Calculated properties

Al3InGaAs5 [Pm]
functional: HSE06
theoretical band-gap energy: 1.70 eV

monoclinic BiSb3Se2Te4 [Pm]
functional: PBE+D3(BJ)
atomic volume: 30.1 Å3/atom

MoSi2-type CuHf2, (001) surface, 22.0 Å thick
functional: r2SCAN
E_vac − EF: 3.86 eV

SnCd2O4, (010) film, roughly 10 Å in thickness, outermost Cd sites occupied by Ge
functional: PBEsol+U
theoretical min. direct gap: 2.176 eV

FeB-type HfSi, (001) surface, 10.3 Å thick
functional: PBEsol
DOS within ~0.2 eV of EF: 0.600 states/eV per atom

rutile-type ZrO2, (001) surface, 8.2 Å thick
functional: PBEsol
ionization potential: 5.23 eV

rhombohedral Al3Ga4Sb7 [R3m], neutral Ga_Sb defect (site 7 of 7), relative to the pure elements, supercell of 42 atoms
functional: LDA
remark: doubtful: it includes the strain energy of another functional's geometry
formation energy E_f: 1.60 eV

trigonal Nb3Ta3C2N [P3]
functional: r2SCAN
atomic volume: 13.7 Å3/atom

monoclinic GaInScYN4 [P2/m]
functional: LDA
Hill-averaged shear modulus GH: 82.53 GPa
VRH Young's modulus: 217.7 GPa
highest Γ-point phonon frequency of the simulation cell: 660.4 1/cm
Voigt-Reuss-Hill Poisson ratio ν_VRH: 0.319
polycrystalline longitudinal sound velocity: 6.838 km s⁻¹
transverse elastic wave velocity in the polycrystal: 3.526 km s⁻¹

monoclinic AlAu [P21/m], (010) surface, 3.5 Å thick
functional: PBE
E_surf: 0.88 J/m²

Mg2SnGeO6 [R3], Sb substituting for Sn, 1 in 4
functional: PBE
unit-cell parameter a: 5.205 Å
lattice parameter c: 14.02 Å
mean dopant-site bond length (CN = 6): 2.150 Å
ΔV/V (per-atom volumes): 0.777 %

monoclinic ordered In0.75Ga0.25Se0.75S0.25 [Cm]
functional: r²SCAN+D4
CBM effective mass: 0.15 mₑ